Calculated properties

SrO2 in Immm, on the lattice of CaO2 by HISS => theoretical smallest valence-to-conduction band gap at the same k-point 5.642 eV
ordered Ga0.75Al0.25N in P-43m by GFN1-xTB (tight binding) => mean atomic volume 12.8 Å^3/atom